First-principles data

DFT (r2SCAN) gives Bi3W2SbO12 [No. 1] (temperature: 900, doping: 19) a transport effective mass at an electron density of 10¹⁹ cm⁻³ and 900 K of 1.54 m_0, a complexity factor at 900 K under 10¹⁹ cm⁻³ electron doping of 1.2, a doping-optimized n-type power factor at 900 K for a 10 fs scattering time of 27.0 μW/(cm K²), a maximum n-type power factor along the best axis at 900 K (τ = 10 fs) of 51.1 μW/(cm K²), an n-type PF_best/PF_worst at 900 K and the optimal doping for the best axis of 240.6 and a conductivity effective mass m*_c for 10¹⁹ cm⁻³ p-type doping at 900 K of 8.13 m_0.